* Hg in Ni at 600 K: r2SCAN free energy change per solute atom on segregation from the bulk to grain boundaries -0.817 eV, segregation energy at the most favourable site -1.20 eV, volume change per solute atom 9.51 Å3
* C solute in Al at 850 K: r2SCAN free energy change per solute atom on segregation from the bulk to grain boundaries -0.461 eV, segregation energy at the most favourable site -0.771 eV, volume change per solute atom 6.55 Å3
* O solute in Al at 750 K: r2SCAN free energy change per solute atom on segregation from the bulk to grain boundaries -0.282 eV, segregation energy at the most favourable site -0.207 eV, volume change per solute atom 9.61 Å3
* Co solute in Cu at 850 K: r2SCAN free energy change per solute atom on segregation from the bulk to grain boundaries -0.093 eV, segregation energy at the most favourable site -0.074 eV, volume change per solute atom 0.419 Å3
* S solute in Al at 900 K: r2SCAN free energy change per solute atom on segregation from the bulk to grain boundaries -1.02 eV, segregation energy at the most favourable site -1.35 eV, volume change per solute atom 6.94 Å3
* Co solute in Al at 500 K: r2SCAN free energy change per solute atom on segregation from the bulk to grain boundaries -0.701 eV, segregation energy at the most favourable site -1.09 eV, volume change per solute atom -11.0 Å3
* Bi solute in Ag at 700 K: r2SCAN free energy change per solute atom on segregation from the bulk to grain boundaries -0.314 eV, segregation energy at the most favourable site -0.623 eV, volume change per solute atom 12.8 Å3
* Se solute in Cu at 450 K: r2SCAN free energy change per solute atom on segregation from the bulk to grain boundaries -0.864 eV, segregation energy at the most favourable site -1.11 eV, volume change per solute atom 7.65 Å3